Compound, Symmetry, Functional, V/N [Å3/atom]
cubic Ga4CdZnO8, "F-43m, no. 216", DFT (PBEsol), 11.0